First-principles data

When an O atom (bonded to 1 In, 1 Ga and 1 Zn at 1.85 to 2.08 Å) in InGaZnO4 in a low-density amorphous state at 5.24 g/cm³ (undefected host, quenched structure no. 8) is calculated with LAK on r²SCAN geometries (remark: such values missed their lab check; a learned potential made the glass), the NQCC C_Q for ¹⁷O is 4.51 MHz.
When an O atom (bonded to 1 Ga and 2 Zn; to 1 In, 1 Ga and 1 Zn without the defect; 1.48 Å from the defect) at interstitial H (charge -1; as a hydroxyl; nearest metals Zn at 2.4 Å, Zn at 2.6 Å, Ga at 2.7 Å, In at 2.8 Å and In at 2.8 Å) in a-In–Ga–Zn–O with cation ratio In:Ga:Zn = 4:2:3 is calculated with LAK on r²SCAN geometries (remark: such values missed their lab check; a learned potential made the glass; metals trap two of the electrons, and in HSE06 such forms are almost never as stable as charge +1), the NQCC C_Q for ¹⁷O is 3.65 MHz.